Simulation summary

formula  space group  case  theory  remark  workfunction [eV]
TaAsBr  R3m  free-standing 2D crystal, 1L  DFT (LDA)  doubtful  3.91
(100)-oriented niobium diarsenide surface  C2/m  12.3 Å thick layer  DFT (LDA)  -  4.94
W2MoReSe8  -  free-standing 2D crystal  DFT-r2SCAN  -  3.80
(11-20)-oriented AlCu surface  P-6m2  9.7 Å thick layer  DFT-PBEsol  -  4.13